Computed values

- Al2O3 (P-31c): r2SCAN meta-GGA elastic constant (C11) 488 GPa, elastic constant (C12) 133 GPa, elastic constant (C13) 71.3 GPa, elastic constant (C33) 381 GPa, elastic constant (C44) 97.7 GPa, elastic constant (C15) -5.1 GPa
- Ca-Pd compound CaPd (Pnma): r2SCAN meta-GGA elastic constant (C11) 64.3 GPa, elastic constant (C12) 45.9 GPa, elastic constant (C13) 33.3 GPa, elastic constant (C22) 79.9 GPa, elastic constant (C23) 50.6 GPa, elastic constant (C33) 84.5 GPa